Computed values

According to Boltzmann equation in PET-OMat, on a structure that the potential relaxed and DFT didn't, tetragonal gadolinium niobate (space group I4_1/a, #88) (temperature: 300, grain: 20) has an average phonon thermal conductivity at 300 K from Boltzmann transport with an ML potential of 3.51 W/m-K, a κph at 300 K along the most thermally conductive direction, from the BTE using a machine learning potential (MLP) of 4.06 W/m-K, a lowest directional lattice thermal conductivity at 300 K from the Boltzmann transport equation with a machine-learning interatomic potential of 2.40 W/m-K, a max/min LTC anisotropy at 300 K (MLIP-BTE) of 1.69, a mean phonon thermal conductivity κph at 300 K for isotopically pure material (Boltzmann transport, machine-learned force field) of 3.51 W/m-K and a mean relative phonon linewidth at 300 K (BTE, machine-learning potential) of 3.60 %. According to r2SCAN, a (310)-oriented surface of tetragonal Hf4TaN5 (space group I4/m, #87) has a work function Φ of 2.32 eV. According to r2SCAN, monoclinic Zr2BeAs (space group P2_1/m, #11) has a calculated band gap Eg of 0.00 eV. According to r2SCANh, rhombohedral ErCuO2 (space group R-3m, #166) (remark: without LO-TO splitting) has a highest phonon wavenumber at q = 0 (without LO–TO splitting) of 695 cm^-1. At the isotropic Eliashberg theory in r2SCAN level, tetragonal CoNiSi4 (space group P4/mmm, #123) shows an isotropic Eliashberg Tc (r2SCAN, SOC-corrected where applicable) of 0.0 K. At the r2SCAN level, a (001)-oriented surface of orthorhombic Au4Pb3 (space group Cmcm, #63) shows an E_surf of 0.59 J/m^2. At the r2SCAN+U level, monoclinic CeVO4Cl (space group C2/m, #12) shows a magnetic moment of 0.00 μ_B/atom. At the Boltzmann equation in r2SCAN+rVV10 level, rhombohedral Ag3SnTe3 (space group R-3, #148) shows an average phonon broadening relative to mode frequency at 300 K from the BTE with the r2SCAN functional of 11.53 %. At the r2SCAN level, Ti4GaC2 (space group P63/mmc) shows a V/N of 13.4 Å^3/atom. At the r2SCAN level, a (100)-oriented surface of monoclinic RbBiSiS4 (space group P2_1/c, #14) (remark: perhaps lowered by a distortion) shows an E_surf of 0.22 J/m^2. At the r2SCAN+rVV10 level, sulvanite-type copper vanadium telluride shows a ΔEf of -0.28 eV/atom. At the r2SCAN level, D019 WIr3 (space group P63/mmc) shows a magnetic moment of 0.00 μ_B/atom.